DFT results

formula & space group & theory & electronic density of states near the Fermi level (within about 0.2 eV) [states/eV per atom] \\
\hline
Al$_{5}$PtTi & P4/mmm & SCAN & 0.449 \\